Simulation summary

DD-r2SCANH with spin-orbit coupling predicts that PaInO₄ [C2/c, No. 15] has a theoretical band gap of 5.13 eV. DFT (r2SCAN) gives zinc-blende CoO a formation energy of -1.12 eV per atom. When CoO (cubic, Fm-3m) is measured, the formation enthalpy is -239.3 kJ/mol (298 K). DFT-PBE gives MnNa₄AsCl₃ [P4/nmm, No. 129] a formation energy of -1.36 eV per atom. hybrid DFT (HSE06) predicts that BiZnK [P6₃/mmc, No. 194] has a magnetic moment of 0.00 μB per atom.